DFT results

1. CO2 in Pnma, at p = 1 GPa: HSE06+D3 lowest optical phonon at the zone centre (negative if imaginary) 29.17 cm⁻¹
2. Pd2InF8 in C2/m: PET-MAD-S 1.6 (machine-learned potential) shear modulus (Hill average) 17.98 GPa, Young's modulus (Hill average) 48.20 GPa, Poisson's ratio (Hill average) 0.340, longitudinal speed of sound in a polycrystal 3.738 km/s, transverse speed of sound in a polycrystal 1.840 km/s, elastic Debye temperature 257.5 K